When trigonal RbAu3PI (space group #156) is calculated with DFT-PBEsol (remark: doubtful), the mean distance from I to its 3 nearest neighbours is 2.812 Å.